DFT results

Task: estimate the r²SCAN+rVV10 result for Ag2HgSnS4 (Pmn21).
Answer: theoretical density 5.67 g/cm³, formation energy with respect to competing phases 17 meV per atom and E$_{coh}$ 3.15 eV per atom
As measured, Ag2HgSnS4 (orthorhombic) has a density of 5.774 g/cm³ (calculated from lattice parameters, X-ray).

Q: What does the study of a defect (r²SCAN, against HSE06's band edges) give for the nitrogen interstitial (N$_{\mathrm{i}}$) in kesterite BeCu$_2$Se$_4$Sn?
A: The defect formation energy at mid-gap under the most favorable growth conditions is 3.92 eV and the interstitial formation energy at mid-gap (elemental reference) is 2.89 eV.

Task: estimate the DFT (PBEsol) result for the (013) surface plane of orthorhombic AuSc$_2$ (No. 62).
Answer: WF 3.65 eV

Q: What does DFT (r2SCAN) give for kagome Fe3Sn2 (R-3m)?
A: The cell volume per atom is 16.4 Å3/atom.